Crystal; Symmetry; System; Functional; Result
Co3NiCu2; Cm, #8; +2% [010] uniaxial strain, lateral dimensions fixed; MACE-MPA-0 (machine-learned potential); "energy relative to the unstrained structure 4.209 meV per atom; longitudinal stress in uniaxial tension (+) or compression (−) 5.769 GPa"
NaBa3N; P63/mmc, #194; biaxially strained by -2% in the (10-10) plane; PET-OMat-S (machine-learned potential); "energy relative to the unstrained structure 2.918 meV per atom; mean in-plane stress (negative in compression) -0.588 GPa"
Al3P2As; P3m1, #156; biaxially strained by +2.25% in the (10-10) plane; PET-MAD-S 1.6 (machine-learned potential); "energy relative to the unstrained structure 10.47 meV per atom; mean in-plane stress (negative in compression) 3.363 GPa"
ordered In0.5Ga0.5P0.5As0.5; P3m1, #156; -3% [0001] uniaxial strain, lateral dimensions fixed; PET-MAD-S 1.6 (machine-learned potential); "energy relative to the unstrained structure 10.36 meV per atom; longitudinal stress in uniaxial tension (+) or compression (−) -4.619 GPa"
ordered Sn0.5Si0.25Ge0.25O2; Pmmm, #47; +1% (001) biaxial strain, out-of-plane dimension fixed; AM05; "energy relative to the unstrained structure 3.852 meV per atom; mean in-plane stress (negative in compression) 5.542 GPa"
ordered Ga0.25Al0.75N; P3m1, #156; biaxially strained by -1% in the (0001) plane; GGA-PBE; "energy relative to the unstrained structure 3.140 meV per atom; mean in-plane stress (negative in compression) -4.499 GPa"
Hg3Zn3S5Se; P3m1, #156; biaxially strained by +2% in the (0001) plane; MACE-MPA-0+D3(BJ) (machine-learned potential); "energy relative to the unstrained structure 5.343 meV per atom; mean in-plane stress (negative in compression) 1.809 GPa"
ordered Mg0.25Zn0.75O; Amm2, #38; ε_[001] = +2.25%, uniaxial; LDA; "energy relative to the unstrained structure 2.145 meV per atom; longitudinal stress in uniaxial tension (+) or compression (−) 2.578 GPa"
Al3PAs2; Cmc21; +3% uniaxial strain along [010]; PET-OMat-S (machine-learned potential); "energy relative to the unstrained structure 6.838 meV per atom; longitudinal stress in uniaxial tension (+) or compression (−) 3.249 GPa"
CdHgSeTe; Pmm2; -3% biaxial strain in the (001) plane; revPBE+D3(BJ); "energy relative to the unstrained structure 6.061 meV per atom; mean in-plane stress (negative in compression) -1.048 GPa"
cubic LaAlO3; Pm-3m; +3% uniaxial strain along [110]; CHGNet 0.3.0+D3(BJ) (machine-learned potential); "energy relative to the unstrained structure 7.968 meV per atom; longitudinal stress in uniaxial tension (+) or compression (−) 7.728 GPa"
ordered Sc0.5Al0.5N; P3m1, #156; +1.5% [0001] uniaxial strain, lateral dimensions fixed; SevenNet-l3i5+D3(BJ) (machine-learned potential); "energy relative to the unstrained structure 1.707 meV per atom; longitudinal stress in uniaxial tension (+) or compression (−) 2.974 GPa"
Y2Sc3N5; C2/m, #12; biaxially strained by -1.5% in the (001) plane; MACE-MPA-0+D3(BJ) (machine-learned potential); "energy relative to the unstrained structure 7.782 meV per atom; mean in-plane stress (negative in compression) -6.713 GPa"
ordered In0.5Ga0.5N; P3m1, #156; biaxially strained by +1.5% in the (0001) plane; GGA-PBEsol; "energy relative to the unstrained structure 5.240 meV per atom; mean in-plane stress (negative in compression) 4.374 GPa"
Ag12Sn3Sb; Pmm2; +1.5% uniaxial strain along [100]; PET-OMat-S (machine-learned potential); "energy relative to the unstrained structure 0.657 meV per atom; longitudinal stress in uniaxial tension (+) or compression (−) 0.692 GPa"
ordered CdSe0.5Te0.5; P-4m2, #115; biaxially strained by -2.4% in the (001) plane; PET-OMAD-S+D3(BJ) (machine-learned potential); "energy relative to the unstrained structure 4.618 meV per atom; mean in-plane stress (negative in compression) -1.008 GPa"
BaPbOS; R3m, #160; +2% [0001] uniaxial strain, lateral dimensions fixed; RPBE; "energy relative to the unstrained structure 2.055 meV per atom; longitudinal stress in uniaxial tension (+) or compression (−) 1.212 GPa"
GeSSe; -; sheet, +0.8% biaxial strain in its plane; r²SCAN; "energy relative to the unstrained structure 1.530 meV per atom; mean normal membrane stress (tension positive) 0.894 N/m"
monoclinic indium digermanate; -; ε_[100] = -1.6%, uniaxial; PET-OMat-S (machine-learned potential); "energy relative to the unstrained structure 1.323 meV per atom; longitudinal stress in uniaxial tension (+) or compression (−) -1.929 GPa"
ordered Sn0.5Ge1.5SiN4; Pm, #6; +1% (010) biaxial strain, out-of-plane dimension fixed; MACE-MPA-0+D3(BJ) (machine-learned potential); "energy relative to the unstrained structure 3.075 meV per atom; mean in-plane stress (negative in compression) 3.860 GPa"
ordered Ge1.5Sn1.5N4; P-6, #174; +2.4% (0001) biaxial strain, out-of-plane dimension fixed; PET-MAD-S 1.6 (machine-learned potential); "energy relative to the unstrained structure 14.59 meV per atom; mean in-plane stress (negative in compression) 6.792 GPa"
ordered HfSn0.25Ge0.25Si0.5O4; P-4m2, #115; +1.5% (001) biaxial strain, out-of-plane dimension fixed; PET-OMat-S+D3(BJ) (machine-learned potential); "energy relative to the unstrained structure 7.091 meV per atom; mean in-plane stress (negative in compression) 6.258 GPa"
MnCoNi6; P4/mmm, #123; biaxially strained by +1.5% in the (001) plane; MEAM (force field); "energy relative to the unstrained structure 3.362 meV per atom; mean in-plane stress (negative in compression) 3.155 GPa"
scandium orthoaluminate (ScAlO3); C2/m, #12; +1.6% (001) biaxial strain, out-of-plane dimension fixed; GGA-PBEsol; "energy relative to the unstrained structure 6.425 meV per atom; mean in-plane stress (negative in compression) 5.948 GPa"